Calculated properties

formula; space group; method; result
Li4Ag4Al; I4/mmm; r2SCAN; "Ag 4d projected DOS at the Fermi level (states/eV per Ag atom) 0.041; Al 3p projected DOS at the Fermi level (states/eV per Al atom) 0.67"
Ba2Cu2NpS5; C2/m; r2SCAN; magnitude of the Np spin magnetic moment with spin-orbit coupling 2.82 μB
AgAuSn2; R3m; r2SCAN; "optical reflectivity R at 450 nm 69 %; optical reflectivity R at 550 nm 77 %; optical reflectivity R at 633 nm 81 %; optical reflectivity R at 650 nm 81 %"
KCu3O2(AsO4)2; C2/m; r2SCAN; "hole effective mass along b 1.6 mₑ; effective mass of holes in the [10−1] direction 19 mₑ; hole effective mass mh* at 13° to the [101] axis 43 mₑ"
Ac3PN5; I4/mcm; r2SCAN; "n(N 2p) per atom summed over filled states 3.9; occupied N 2p band centre relative to EF -2.22 eV"
CrNbF6; I4/mmm; r2SCAN+U; "Néel temperature TN 77 K; MFA critical temperature Tc 111 K; Curie-Weiss temperature θCW -41 K; magnon bandwidth 56 meV; maximum spin wave speed c_max 5.1 km s⁻¹; velocity of the slowest spin waves 3.4 km s⁻¹"
NaYCoWO6; P2_1; r2SCAN+U; "principal component of the electric field gradient at the cobalt site 9.88 ×10²¹ V/m²; electric field gradient asymmetry η at the cobalt nucleus 0.23; magnitude of the Co quadrupole coupling constant 100 MHz; highest zero-field quadrupole resonance frequency of the Co nuclei 21.4 MHz; principal component of the electric field gradient at the tungsten site 7.36 ×10²¹ V/m²; electric field gradient asymmetry η at the tungsten nucleus 0.70"
Y4Ta2Si3C3; C2/c; r2SCAN; "ωp 2.58 eV; RMS Fermi velocity 3.46 ×10⁵ m/s; resistivity–mean free path product (ρλ) 26.9 ×10⁻¹⁶ Ω m²; minimum plasma frequency 1.38 eV; maximum plasma frequency 3.19 eV; best-axis ρλ 18.1 ×10⁻¹⁶ Ω m²"